Computed values

PBEsol on HSE06 geometries gives antisite As on the Ga sublattice neighboring a Sn atom occupying a Ga lattice site in zincblende gallium monoarsenide (charge 0, spin 1/2, about Cs symmetry, nucleus: As with 3 Ga at 2.43 to 2.45 Å and 1 As at 2.51 Å, 2.51 Å from the atom with the most spin, mean of 2 alike) (remark: the isotropic part lacks core polarization; in a test radical the isotropic part was over 25% off the all-electron value) an isotropic ⁷⁵As hyperfine coupling a of 70.2 MHz and an axial ⁷⁵As hyperfine coupling b (A∥ = a + 2b) of 21.7 MHz.